First-principles data

DFT-r2SCAN run on Au₅SnGe [P4/mmm] finished: Ge 4s electron count per atom (filled states) = 1.7, germanium 4s band centre (filled states only, Fermi level at zero) = -8.86 eV, Ge 4p electron count per atom (filled states) = 3.0, germanium 4p band centre (filled states only, Fermi level at zero) = -4.41 eV
DFT-r2SCAN run on SrPdCuSn2 [I-4m2] finished: Sn 5p electron count per atom (filled states) = 3.2, tin 5p band centre (filled states only, Fermi level at zero) = -2.63 eV
DFT-r2SCAN run on Y₂Pd₂In [P4/mbm] finished: Y 4d electron count per atom (filled states) = 1.9, yttrium 4d band centre (filled states only, Fermi level at zero) = -2.40 eV, Pd 4d electron count per atom (filled states) = 9.3, palladium 4d band centre (filled states only, Fermi level at zero) = -3.39 eV, In 5s electron count per atom (filled states) = 1.2, indium 5s band centre (filled states only, Fermi level at zero) = -5.66 eV
DFT-r2SCAN run on LaTiRh [P4/nmm] finished: Rh 4d electron count per atom (filled states) = 8.3, rhodium 4d band centre (filled states only, Fermi level at zero) = -3.01 eV
DFT-r2SCAN run on PtGeAs [P21/c] finished: Pt 5d electron count per atom (filled states) = 8.8, mean energy of the filled platinum 5d states measured from the valence band edge = -4.42 eV, Ge 4s electron count per atom (filled states) = 1.5, mean energy of the filled germanium 4s states measured from the valence band edge = -8.73 eV, Ge 4p electron count per atom (filled states) = 2.6, mean energy of the filled germanium 4p states measured from the valence band edge = -3.90 eV
DFT-r2SCAN run on Mn4GaAlC2 [P-6m2] finished: Mn 3d electron count per atom (filled states) = 5.6, manganese 3d band centre (filled states only, Fermi level at zero) = -2.83 eV, Ga 4s electron count per atom (filled states) = 1.2, gallium 4s band centre (filled states only, Fermi level at zero) = -6.85 eV, Ga 4p electron count per atom (filled states) = 2.4, gallium 4p band centre (filled states only, Fermi level at zero) = -3.97 eV
DFT-r2SCAN run on Sc₂Si₃ [Fdd2] finished: Sc 3d electron count per atom (filled states) = 2.1, scandium 3d band centre (filled states only, Fermi level at zero) = -2.17 eV, Si 3p electron count per atom (filled states) = 2.9, silicon 3p band centre (filled states only, Fermi level at zero) = -4.08 eV
DFT-r2SCAN run on Zr₃Ni₆Si₅ [Pmmn] finished: Zr 4d electron count per atom (filled states) = 3.2, zirconium 4d band centre (filled states only, Fermi level at zero) = -2.87 eV, Ni 3d electron count per atom (filled states) = 8.9, nickel 3d band centre (filled states only, Fermi level at zero) = -2.43 eV, Si 3p electron count per atom (filled states) = 3.1, silicon 3p band centre (filled states only, Fermi level at zero) = -3.97 eV
r2SCAN+U run on Ca₃Cu₃(AsO₄)₄ [P2₁/c] finished: Cu 3d electron count per atom (filled states) = 9.2, mean energy of the filled copper 3d states measured from the valence band edge = -3.14 eV, As 4s electron count per atom (filled states) = 0.5, mean energy of the filled arsenic 4s states measured from the valence band edge = -8.38 eV, As 4p electron count per atom (filled states) = 1.2, mean energy of the filled arsenic 4p states measured from the valence band edge = -4.60 eV
DFT-r2SCAN run on HfZrSnC [P3̄m1] finished: Hf 5d electron count per atom (filled states) = 3.0, Zr 4d electron count per atom (filled states) = 3.0, zirconium 4d band centre (filled states only, Fermi level at zero) = -2.84 eV, Sn 5s electron count per atom (filled states) = 1.4, tin 5s band centre (filled states only, Fermi level at zero) = -7.77 eV, Sn 5p electron count per atom (filled states) = 2.8
r2SCAN+rVV10 run on AgAuIn₂S₄ [I4̄2m] finished: In 5p electron count per atom (filled states) = 1.5, S 3p electron count per atom (filled states) = 4.7, mean energy of the filled sulfur 3p states measured from the valence band edge = -3.62 eV
DFT-r2SCAN run on La₄Ni₃Ru [Pmm2] finished: Ru 4d electron count per atom (filled states) = 7.5, ruthenium 4d band centre (filled states only, Fermi level at zero) = -1.68 eV
DFT-r2SCAN run on Rb2NaHoF6 [Fm-3m] finished: Rb 4p electron count per atom (filled states) = 6.0, mean energy of the filled rubidium 4p states measured from the valence band edge = -6.88 eV, Ho 5d electron count per atom (filled states) = 1.1, mean energy of the filled holmium 5d states measured from the valence band edge = -1.34 eV, F 2p electron count per atom (filled states) = 5.7, mean energy of the filled fluorine 2p states measured from the valence band edge = -0.69 eV
DFT-r2SCAN run on Ti2Rh5Au [Pbam] finished: Ti 3d electron count per atom (filled states) = 2.8, titanium 3d band centre (filled states only, Fermi level at zero) = -2.43 eV, Rh 4d electron count per atom (filled states) = 8.2, rhodium 4d band centre (filled states only, Fermi level at zero) = -2.80 eV, Au 5d electron count per atom (filled states) = 9.5, gold 5d band centre (filled states only, Fermi level at zero) = -5.37 eV
DFT-r2SCAN run on RbZn(HSeO₃)₂Cl [P2/c] finished: Rb 4p electron count per atom (filled states) = 6.0, mean energy of the filled rubidium 4p states measured from the valence band edge = -8.30 eV, Zn 3d electron count per atom (filled states) = 10, mean energy of the filled zinc 3d states measured from the valence band edge = -4.16 eV, H 1s electron count per atom (filled states) = 0.4, mean energy of the filled hydrogen 1s states measured from the valence band edge = -6.68 eV
DFT-r2SCAN run on CuNb₂Te₄ [C2/m] finished: Cu 3d electron count per atom (filled states) = 9.8, copper 3d band centre (filled states only, Fermi level at zero) = -2.65 eV, Nb 4d electron count per atom (filled states) = 4.4, niobium 4d band centre (filled states only, Fermi level at zero) = -2.22 eV, Te 5s electron count per atom (filled states) = 1.8, tellurium 5s band centre (filled states only, Fermi level at zero) = -11.59 eV
DFT-r2SCAN run on ZrTi2Si [Cmcm] finished: Zr 4d electron count per atom (filled states) = 3.2, zirconium 4d band centre (filled states only, Fermi level at zero) = -1.34 eV, Ti 3d electron count per atom (filled states) = 2.9, titanium 3d band centre (filled states only, Fermi level at zero) = -1.14 eV, Si 3p electron count per atom (filled states) = 3.2, silicon 3p band centre (filled states only, Fermi level at zero) = -2.71 eV
DFT-r2SCAN run on GdPd₂Ga [Pnma] finished: Ga 4s electron count per atom (filled states) = 1.2, gallium 4s band centre (filled states only, Fermi level at zero) = -6.91 eV, Ga 4p electron count per atom (filled states) = 2.3, gallium 4p band centre (filled states only, Fermi level at zero) = -2.87 eV
r2SCAN+rVV10 run on C12H20CoN6O8S2 [C2/m] finished: Co 3d electron count per atom (filled states) = 7.2, mean energy of the filled cobalt 3d states measured from the valence band edge = -1.97 eV, C 2p electron count per atom (filled states) = 2.5, mean energy of the filled carbon 2p states measured from the valence band edge = -6.20 eV, O 2p electron count per atom (filled states) = 4.8, mean energy of the filled oxygen 2p states measured from the valence band edge = -5.05 eV
DFT-r2SCAN run on MgAu6Zn6 [P6/mmm] finished: Au 5d electron count per atom (filled states) = 9.8, gold 5d band centre (filled states only, Fermi level at zero) = -4.81 eV, Zn 3d electron count per atom (filled states) = 10, zinc 3d band centre (filled states only, Fermi level at zero) = -7.85 eV
r2SCAN+U+rVV10 run on CrI₂F₂ [Cmmm] finished: Cr 3d electron count per atom (filled states) = 4.1, chromium 3d band centre (filled states only, Fermi level at zero) = -4.08 eV, I 5p electron count per atom (filled states) = 5.0, iodine 5p band centre (filled states only, Fermi level at zero) = -2.85 eV, F 2p electron count per atom (filled states) = 5.6, fluorine 2p band centre (filled states only, Fermi level at zero) = -6.51 eV
DFT-r2SCAN run on Bi₄O₅F₂ [P2₁] finished: F 2p electron count per atom (filled states) = 5.7, mean energy of the filled fluorine 2p states measured from the valence band edge = -2.73 eV
r2SCAN+U run on CeFe3(BO3)4 [R32] finished: Ce 5d electron count per atom (filled states) = 1.1, mean energy of the filled cerium 5d states measured from the valence band edge = -5.26 eV, Ce 4f electron count per atom (filled states) = 1.2, mean energy of the filled cerium 4f states measured from the valence band edge = -0.26 eV, Fe 3d electron count per atom (filled states) = 5.6, mean energy of the filled iron 3d states measured from the valence band edge = -7.73 eV
DFT-r2SCAN run on Mg₁₃Ir₃ [R3̄c] finished: Ir 5d electron count per atom (filled states) = 8.8, iridium 5d band centre (filled states only, Fermi level at zero) = -2.30 eV